the Cu Σ5(100) twist GB containing a vacancy at the expanded site was studied in r2SCAN meta-GGA, where its per-defect segregation energy equals -0.747 eV, its grain boundary energy per unit area equals 1.041 J/m2 and its excess free volume equals 0.428 Å.

Within r2SCAN meta-GGA, a (10-12) GB in Ru with S inserted in interstice 1 is found to have a per-defect segregation energy of -1.38 eV, a grain boundary energy per unit area of -0.28 J/m2 and an excess free volume of 0.874 Å.

the Σ5(310) boundary of molybdenum with its compressed atomic site left vacant was studied in PET-MAD (a learned potential), where its per-defect segregation energy equals -2.62 eV, its grain boundary energy per unit area equals 1.67 J/m2 and its excess free volume equals 0.215 Å.

Within HSE06 (our DFT code, on a learned potential's structure, mesh ang: 24), a Σ3(111) grain boundary in Mo with S in hole 1 is found to have a per-defect segregation energy of -2.67 eV and a grain boundary energy per unit area of -0.13 J/m2.

a (11-22) GB in Ru with O inserted in interstice 3 was studied in r2SCAN (our DFT code, on a learned potential's structure, coarse mesh, cutoff ev: 650), where its per-defect segregation energy equals -0.17 eV.

a Σ27(115) grain boundary in Cu with S for its tight atom was studied in r2SCAN (our DFT code, on a learned potential's structure, mesh ang: 32), where its per-defect segregation energy equals -0.51 eV.

a Σ = 7 (123) boundary in Cu with O inserted into interstice 2 was studied in r2SCAN (VASP, on a learned potential's structure, cutoff ev: 450, mesh ang: 32), where its per-defect segregation energy equals -0.9 eV and its grain boundary energy per unit area equals 0.37 J/m2.

Within r2SCAN (VASP, on a learned potential's structure, cutoff ev: 450, mesh ang: 32), a Σ5(210) grain boundary in Cu with C at interstitial site 2 (2-fold supercell) is found to have a per-defect segregation energy of -0.93 eV and a grain boundary energy per unit area of 0.49 J/m2.